First-principles data

Compound; Space group; Functional; Average volume per atom [Å³/atom]
TbTl₉; No. 10; r²SCAN; 29.5
Th3Cd2C; Pmmm; r²SCAN; 25.2